Crystal & Space group & Method & Volume [Å³/atom] \\
\hline
Li₆Nb₂O₇ & P-1, no. 2 & r²SCAN & 9.8 \\
TiCu₂P & I4₁/amd, no. 141 & r²SCAN & 12.7 \\